DFT results

Formula  Space group  System  Theory  Squared amplitude of the normalized mass-weighted eigenvector on a C atom 1.74 Å from the defect P  Kinetic energy fraction of the mode localized on a C atom near the defect  Kinetic energy fraction of the mode localized on a Sc atom near the defect  Squared amplitude of the normalized mass-weighted eigenvector on a C atom 1.84 Å from the defect P  Squared amplitude of the normalized mass-weighted eigenvector on a C atom 1.81 Å from the defect P
4H-SiC  P63mc  P on Si's site next to Sc on Si's site, 4H polytype, charge 0, C1 symmetry, local vibrational mode: the only one, mostly of atoms other than the defect's P, in a phonon gap  r²SCAN  0.56  0.09  0.06  0.04  0.04